DFT results

Compound & Symmetry & System & Functional & DOS near E$_{F}$ (about ±0.2 eV) [states/eV per atom] \\
\hline
Sr$_{2}$CaAg$_{3}$ & P-3m1, #164 & (10-10) slab, 4.6 Å thick layer & DFT (LDA) & 0.547 \\